{"formula": "Al2InGaP3Sb", "sg": "Amm2", "xc": "DFT (PBEsol)", "heat of formation [eV atom⁻¹]": -0.3}
{"formula": "rock-salt CdTe", "sg": "Fm-3m", "xc": "r2SCAN meta-GGA", "bulk modulus B0 [GPa]": 54, "experiment": "bulk modulus = 68.7 GPa (6-coordinate, high-pressure phase)"}
{"formula": "Zr4TiIn3", "sg": "I4/mmm", "case": "(100) facet, 4.3 Å slab", "xc": "DFT (PBEsol)", "surface energy σ [J/m^2]": 1.5}
{"formula": "InGaF6", "sg": "R-3", "xc": "PET-MAD-S 1.6 (machine-learned potential)", "heat of formation [eV atom⁻¹]": -2.9}
{"formula": "Mg4IrNiIn2", "sg": "P-6m2", "xc": "DFT (PBEsol)", "heat of formation [eV atom⁻¹]": -0.2}
{"formula": "Nb2PtSi2", "sg": "C2/m", "case": "neutral interstitial O atom, 30-site supercell", "xc": "HSE06 hybrid DFT", "remark": "doubtful: the average over energy may be far from the value at the Fermi level itself, and can even change the other way", "electronic density of states near the Fermi level (within about 0.4 eV) [states/eV per atom]": 0.314}
{"formula": "Li2IrBr5Cl", "sg": "P1", "xc": "DFT-LDA", "calculated band gap Eg [eV]": 0.0}
{"formula": "TaCu", "case": "(101)-oriented film, parent-cubic {221} orientation, thickness of about 10 Å, with replacement of the outermost copper by nickel", "xc": "DFT (PBEsol)", "electron work function [eV]": 4.6}
{"formula": "RbTl3I4", "sg": "Cmmm", "case": "neutral interstitial H atom, 32-site supercell", "xc": "HSE06 hybrid DFT", "calculated electronic gap between occupied and empty levels [eV]": 1.436, "total magnetization of the cell [Bohr magnetons]": 1, "max. atomic spin moment ms [Bohr magnetons]": 0.538}
{"formula": "Mn3Co", "sg": "P63/mmc", "case": "Mo substituting for Mn, 1 in 18", "xc": "SevenNet-0 (machine-learned potential)", "ΔE_sub [eV]": 0.0}
{"formula": "Pd5Al6", "sg": "C2/m", "case": "(110) facet, 11.0 Å slab", "xc": "r²SCAN+rVV10", "calculated band gap Eg [eV]": 0.0}
{"formula": "Li2UN2", "sg": "P-3m1", "case": "P substituting for N, site fraction 1/18", "xc": "N12-SX", "total magnetization of the cell [Bohr magnetons]": 18, "max. atomic spin moment ms [Bohr magnetons]": 1.839}
{"formula": "MnCo5Ga6", "sg": "Immm", "xc": "r2SCAN meta-GGA", "magnetization M [μ_B/atom]": 0.6}
{"formula": "Ba4TeI4", "sg": "C2/m", "case": "(010) facet, 7.3 Å slab", "xc": "HSEsol", "calculated band gap Eg [eV]": 0.0}
{"formula": "Al3B2As5", "sg": "I-4m2", "case": "neutral Al vacancy (site 1 of 2), 50-site supercell", "xc": "HISS", "calculated electronic gap between occupied and empty levels [eV]": 0.403, "total magnetization of the cell [Bohr magnetons]": 1, "max. atomic spin moment ms [Bohr magnetons]": 0.202}
{"formula": "L12 Ni3Ge", "sg": "Pm-3m", "case": "Sb substituting for Ni, site fraction 1/24", "xc": "DFT-LDA", "remark": "doubtful: the average over energy may be far from the value at the Fermi level itself, and can even change the other way", "electronic density of states near the Fermi level (within about 0.4 eV) [states/eV per atom]": 0.640}
{"formula": "Sc2RhIn8", "sg": "P4/mmm", "case": "neutral In self-interstitial, vs. pure elements, 33 atoms/cell", "xc": "r2SCAN meta-GGA", "ΔEf [eV]": 2.3}
{"formula": "HfGaF5", "sg": "C2/c", "case": "Nb substituting for Hf, site fraction 1/4", "xc": "PBEsol+U", "total magnetization of the cell [Bohr magnetons]": 1, "max. atomic spin moment ms [Bohr magnetons]": 0.761}
{"formula": "MgSbSe2Br", "case": "(110) film, about 11 Å thick (on the ordered crystal's own axes), with I for the outermost Br", "xc": "HSE06 hybrid DFT", "calculated direct gap Eg,dir [eV]": 2.400}
{"formula": "tellurium", "sg": "Pm-3m", "xc": "HSE12s+SOC", "calculated band gap Eg [eV]": 0.0, "experiment": "Te (trigonal): band gap = 0.33 eV (300 K, direct)"}
{"formula": "MnB2", "sg": "P6/mmm", "case": "W substituting for Mn, 1 in 8", "xc": "PBEsol+DMFT", "remark": "not the ground state", "largest lasting magnetic moment of any d shell in the paramagnetic regime [Bohr magnetons]": 1.606, "maximum instantaneous local moment of a d shell [Bohr magnetons]": 2.387}
{"formula": "Cd2GeAs4", "sg": "Pnma", "case": "B substituting for Ge, site fraction 1/4", "xc": "r2SCAN meta-GGA", "a [Å]": 7.206, "cell length b [Å]": 7.354, "unit-cell edge length c [Å]": 12.67, "avg. dopant–NN distance (4 neighbors) [Å]": 2.131, "relative variation of the volume per atom [%]": -3.324}
{"formula": "CoAl2TeO8", "sg": "Cmmm", "case": "neutral O vacancy (next to 2 Al and 1 Te), 24-atom cell", "xc": "PBEsol+DMFT", "largest lasting magnetic moment of any d shell in the paramagnetic regime [Bohr magnetons]": 3.663, "maximum instantaneous local moment of a d shell [Bohr magnetons]": 3.704}
{"formula": "Ga7N2P3As2", "sg": "P1", "case": "neutral N interstitial, 28-atom cell", "xc": "DFT-LDA", "total magnetization of the cell [Bohr magnetons]": 0.912, "max. atomic spin moment ms [Bohr magnetons]": 0.197}